Computed values

According to Boltzmann equation in r²SCAN+U, cubic Ni$_2$GeO$_4$ in Fd$\bar{3}$m, No. 227 has a share of the lattice thermal conductivity that is tunnelling between modes at 600 K by the Boltzmann equation in r2SCAN+U of 4.50 % and a mean width of the phonons, as a share of their frequency, at 600 K by the Boltzmann equation in r2SCAN+U of 2.20 %.
At the Boltzmann equation in r²SCAN+U level, orthorhombic Sr$_3$Fe$_2$O$_5$ in Immm, No. 71 shows a share of the lattice thermal conductivity that is tunnelling between modes at 600 K by the Boltzmann equation in r2SCAN+U of 20.78 % and a mean width of the phonons, as a share of their frequency, at 600 K by the Boltzmann equation in r2SCAN+U of 6.81 %.
According to Boltzmann equation in r²SCAN+U, orthorhombic Nd$_3$FeO$_6$ in Cmc2$_1$, No. 36 has a share of the lattice thermal conductivity that is tunnelling between modes at 600 K by the Boltzmann equation in r2SCAN+U of 22.22 % and a mean width of the phonons, as a share of their frequency, at 600 K by the Boltzmann equation in r2SCAN+U of 4.78 %.